Simulation summary

formula, system, theory, remark, result
H₃PO₄-facilitated splitting of the Si–N linkage of Si(NH₂)(OH)₂-NH₂ (a molecular model of silicon nitride) by water in aqueous media, "microsolvated by 3 extra waters, 1 mol/L etchant, associative route", r²SCAN-D4/SMD//B3LYP-D4, this method missed its lab check, "relative Gibbs energy of TS3 (Si-N scission, 25 °C, separated reactants = 0) -43.4 kJ mol⁻¹"
HF attack on a SiF₃-OSi(OH)₃ cluster representing SiO₂ with Si–O bond rupture in aqueous medium, "microsolvated by 4 extra waters, 1 mol/L etchant, associative route", ωB97M-V/C-PCM//B3LYP-D4, "this method missed its lab check; in ωB97M-V/SMD it lies below a neighboring minimum, so is no barrier from that side", "ΔG(TS3, H transfer) vs. separated reactants at 25 °C 8.8 kJ mol⁻¹"
cleavage of the Si–O bond by aqueous HF₂⁻ in the SiF₃-OSi(OH)₃ cluster model of SiO₂, "microsolvated by 6 extra waters, 1 mol/L etchant, associative route", PBE0-D3(BJ)/SMD//B3LYP-D4, "this method missed its lab check; in ωB97M-V/SMD it lies below a neighboring minimum, so is no barrier from that side", "ΔG(TS3, H transfer) vs. separated reactants at 25 °C -35.5 kJ mol⁻¹"
Si–N bond-breaking reaction between OH⁻ and a cluster mimicking silicon nitride (Si(NH₂)₂(OH)-NHSiH₃) under aqueous conditions, "microsolvated by 6 extra waters, 1 mol/L etchant, associative route", PBE0-D3(BJ)/SMD//B3LYP-D4, "this method missed its lab check; in ωB97M-V/SMD it lies below a neighboring minimum, so is no barrier from that side", "ΔG(TS3, H transfer) vs. separated reactants at 25 °C -3.9 kJ mol⁻¹"